According to r2SCAN, tetragonal SrGa4Al3 (#123) has a reflectance (450 nm) of 65 %, a reflectance (550 nm) of 67 %, a reflectance (633 nm) of 68 % and a reflectance (650 nm) of 68 %. At the r2SCAN level, CsRhCdH6 (P312) shows an electron density of states mass of 2.0 m_e, an effective density of conduction states at 300 K of 7.3e+19 per cm³, a distance to the next conduction band of 1.62 eV, a hole mass of 1.1 m_e, a hole density of states mass of 1.7 m_e and an effective density of valence states at 300 K of 5.5e+19 per cm³.